When ThCo₂Sn₂ [P4/nmm, tetragonal] is calculated with r²SCAN, the number of 5s electrons per tin atom in filled states is 1.3, the centre of gravity of the occupied Sn 5s states with respect to the Fermi energy is -7.90 eV, the number of 5p electrons per tin atom in filled states is 2.9 and the centre of gravity of the occupied Sn 5p states with respect to the Fermi energy is -3.12 eV.
We ran r²SCAN+rVV10 on RbAgH₂Cl₄ [I222, orthorhombic] and found that its CBM effective mass is 0.48 m₀.
When Dy₂SnS₅ [Pbam, orthorhombic] is calculated with HSE (remark: 4f levels left out), the calculated lowest direct bandgap is 1.03 eV, the calculated band gap including spin-orbit coupling is 0.97 eV and the calculated minimum direct band gap with spin-orbit coupling is 1.03 eV.
When CoNi₃Al₄ [P4/mmm, tetragonal] is calculated with r²SCAN, the shear modulus is 94.7 GPa, the E-modulus is 241 GPa, the Poisson coefficient is 0.27, the volumetric mass density is 6.10 g/cm3, the bulk modulus B is 177 GPa and the Ranganathan–Ostoja-Starzewski anisotropy index is 1.2.